{"formula": "monoclinic SrCd₂C₃N₆", "sg": "C2/m", "xc": "GGA-PBEsol", "remark": "doubtful", "effective mass of electrons [m0]": 0.71}
{"formula": "tetragonal Fe₂PdPt", "sg": "I4̄m2", "xc": "HSE", "remark": "doubtful: this method may have relaxed the cell to another structure than the given one", "density of states within about 0.4 eV of the Fermi energy [states/eV per atom]": 0.329, "spin polarization near the Fermi level [%]": -32.51, "maximum zone-centre phonon frequency ω_max of the modelled cell [cm^-1]": 235.2, "mixing enthalpy with respect to I41/amd FePt and I41/amd FePd [meV atom⁻¹]": -24.86}
{"formula": "orthorhombic In₃BP₄", "sg": "Amm2", "xc": "SG4", "Voigt–Reuss–Hill shear modulus [GPa]": 29.45, "polycrystalline Young's modulus (Hill) [GPa]": 78.24, "Poisson's ratio (Voigt–Reuss–Hill average)": 0.328, "Vickers hardness H_V from an empirical formula [GPa]": 4.447, "longitudinal acoustic velocity (polycrystalline average) [km s⁻¹]": 4.972, "transverse sound velocity v_t of the polycrystalline aggregate [km s⁻¹]": 2.513}
{"formula": "trigonal KCdSbCl₆", "sg": "P312", "case": "ε_biax = -3% in the (0001) plane", "xc": "HISS+SOC", "theoretical E_g [eV]": 4.38}
{"formula": "orthorhombic KLaSn₂O₆", "sg": "Imm2", "xc": "r²SCAN", "theoretical E_g [eV]": 2.43}
{"formula": "tetragonal BaIr₂As₂", "sg": "I4/mmm", "xc": "SCAN+rVV10", "E_form [eV/atom]": -0.76}
{"formula": "orthorhombic Sn₂SeTe", "sg": "Pmm2", "xc": "optPBE-vdW", "E_form [eV/atom]": -0.37}
{"formula": "orthorhombic HfTiGe₄", "sg": "Amm2", "case": "ε_biax = +2.4% in the (001) plane", "xc": "HISS+SOC", "theoretical E_g [eV]": 0.00}
{"formula": "orthorhombic NbTa₅", "sg": "Cmmm", "xc": "HSE", "cell volume per atom [Å³/atom]": 18.1}
{"formula": "rhombohedral Pt₃Cu₂", "sg": "R3̄m", "xc": "GGA-PBEsol", "E_form [eV/atom]": -0.12}
{"formula": "monoclinic Zr₂IClBr₄", "sg": "Pm", "xc": "HSE06+D3(BJ)", "maximum zone-centre phonon frequency ω_max of the modelled cell [cm^-1]": 301.3, "mixing enthalpy with respect to Ama2 ZrIBr₂ and Ama2 ZrClBr₂ [meV atom⁻¹]": 2.941}
{"formula": "rhombohedral CsNa₂LaCl₆", "sg": "R3", "xc": "GGA-PBEsol", "remark": "without LO-TO splitting", "maximum zone-center phonon frequency (no LO-TO splitting) [cm^-1]": 246}